Within r2SCAN, an O atom (bonded to 3 Ga; 2.51 Å from the defect) at an O vacancy (charge +2; the missing O was bonded to 3 Ga; nearest metals Ga at 2.1 Å, Ga at 2.6 Å, Ga at 2.7 Å, Ga at 3.1 Å and Ga at 3.4 Å) in a-In-Ga-O (cation ratio In:Ga = 1:5) (remark: not checked against measurements; a learned potential made the glass; includes a lasting rearrangement of the glass; without the cell's charged background, about 0.2 eV higher per unit of positive charge; with the core hole its sign may differ) is found to have an initial-state O 1s binding-energy shift (relative to its element's mean in the defect-free film) of 1.11 eV and an initial-state O 1s binding-energy shift (relative to the same atom without the defect) of 0.53 eV.
An O atom (bonded to 3 In; 3.92 Å from the defect) at interstitial H (charge -1; as H on metal; nearest metals In at 1.9 Å, In at 1.9 Å, In at 2.6 Å, In at 2.6 Å and In at 3.8 Å) in a-In2O3 was studied in r2SCAN (remark: not checked against measurements; a learned potential made the glass; usually not the lowest form at this charge; without the cell's charged background, about 0.2 eV higher per unit of positive charge; with the core hole its sign may differ), where its initial-state O 1s binding-energy shift (relative to its element's mean in the defect-free film) equals -0.26 eV and its initial-state O 1s binding-energy shift (relative to the same atom without the defect) equals -0.12 eV.
An O atom (bonded to 3 In and 1 Ga; to 2 In and 1 Ga without the defect; 2.92 Å from the defect) at interstitial H (charge -1; as a hydroxyl; nearest metals In at 2.6 Å, In at 2.6 Å, In at 2.7 Å, Ga at 2.8 Å and In at 2.8 Å) in amorphous oxide with a metal composition of In:Ga:Zn = 2:2:1 was studied in r2SCAN (remark: not checked against measurements; a learned potential made the glass; it may ionize in a larger cell; metals trap two of the electrons, and in HSE06 such forms are almost never as stable as charge +1; without the cell's charged background, about 0.2 eV higher per unit of positive charge; with the core hole its sign may differ), where its initial-state O 1s binding-energy shift (relative to its element's mean in the defect-free film) equals 0.60 eV and its initial-state O 1s binding-energy shift (relative to the same atom without the defect) equals 0.09 eV.
An O atom (bonded to 2 In and 1 Ga; 3.35 Å from the defect) at an O vacancy (charge 0; the missing O was bonded to 2 In and 1 Ga; nearest metals In at 1.8 Å, In at 2.3 Å, Ga at 2.6 Å, Ga at 3.0 Å and Ga at 3.3 Å) in amorphous oxide with a metal composition of In:Ga:Zn = 3:2:1 was studied in r2SCAN (remark: not checked against measurements; a learned potential made the glass; it may ionize in a larger cell; with the core hole its sign may differ), where its initial-state O 1s binding-energy shift (relative to its element's mean in the defect-free film) equals 0.19 eV and its initial-state O 1s binding-energy shift (relative to the same atom without the defect) equals -0.01 eV.
Within r2SCAN, an O atom (bonded to 1 In, 1 Ga and 1 Zn; 2.29 Å from the defect) at interstitial H (charge -1; as a hydroxyl; nearest metals Ga at 2.4 Å, Ga at 2.5 Å, Zn at 2.5 Å, Ga at 2.8 Å and In at 2.8 Å) in a-InGaZnO4 (cooling rate 3 K/ps) (remark: not checked against measurements; a learned potential made the glass; the structure isn't a minimum in HSE06; metals trap two of the electrons, and in HSE06 such forms are almost never as stable as charge +1; includes a lasting rearrangement of the glass; without the cell's charged background, about 0.2 eV higher per unit of positive charge; with the core hole its sign may differ) is found to have an initial-state O 1s binding-energy shift (relative to its element's mean in the defect-free film) of 0.24 eV and an initial-state O 1s binding-energy shift (relative to the same atom without the defect) of 0.24 eV.
An O atom (bonded to 3 In and 1 Zn; 3.36 Å from the defect) at an O vacancy (charge +2; the missing O was bonded to 2 In and 2 Zn; nearest metals In at 2.0 Å, Zn at 2.3 Å, Zn at 2.3 Å, In at 3.0 Å and Zn at 3.4 Å) in amorphous oxide with a metal composition of In:Ga:Zn = 3:1:1 was studied in r2SCAN (remark: not checked against measurements; a learned potential made the glass; includes a lasting rearrangement of the glass; without the cell's charged background, about 0.2 eV higher per unit of positive charge; with the core hole its sign may differ), where its initial-state O 1s binding-energy shift (relative to its element's mean in the defect-free film) equals 0.04 eV and its initial-state O 1s binding-energy shift (relative to the same atom without the defect) equals -0.09 eV.
An O atom (bonded to 2 In and 2 Zn; 3.01 Å from the defect) at an O vacancy (charge +2; the missing O was bonded to 4 Zn; nearest metals Zn at 1.9 Å, Zn at 2.3 Å, Zn at 2.3 Å, Zn at 2.6 Å and Zn at 3.1 Å) in a-In-Zn-O (cation ratio In:Zn = 1:5) was studied in r2SCAN (remark: not checked against measurements; a learned potential made the glass; without the cell's charged background, about 0.2 eV higher per unit of positive charge; with the core hole its sign may differ), where its initial-state O 1s binding-energy shift (relative to its element's mean in the defect-free film) equals 0.59 eV and its initial-state O 1s binding-energy shift (relative to the same atom without the defect) equals 0.48 eV.
An O atom (bonded to 2 In and 2 Zn; 3.07 Å from the defect) at interstitial H (charge -1; as H on metal; nearest metals In at 1.8 Å, In at 2.2 Å, Zn at 2.4 Å, In at 2.5 Å and In at 3.1 Å) in amorphous oxide with a metal composition of In:Ga:Zn = 4:2:3 was studied in r2SCAN (remark: not checked against measurements; a learned potential made the glass; usually not the lowest form at this charge; without the cell's charged background, about 0.2 eV higher per unit of positive charge; with the core hole its sign may differ), where its initial-state O 1s binding-energy shift (relative to its element's mean in the defect-free film) equals 0.19 eV and its initial-state O 1s binding-energy shift (relative to the same atom without the defect) equals -0.08 eV.